Simulation summary

We ran hybrid DFT (HSE06) on orthorhombic perovskite ZrSrO3(100) surface (Pnma, orthorhombic) (film thickness 11.8 Å) and found that its ionization potential is 6.8 eV.
We ran LDA (VWN) on MoSnSe4 (P21/m, monoclinic) and found that its density of states within about 0.4 eV of the Fermi level is 0.382 states/eV per atom.
When TaAlO4(001) surface (P2/c, monoclinic) (film thickness 9.8 Å) is calculated with DFT (PBEsol), the computed smallest direct gap is 2.957 eV.
We ran SCAN on InAlSbBi(11-20) surface (R3m, rhombohedral) (film thickness 4.6 Å) and found that its electron affinity is 3.8 eV.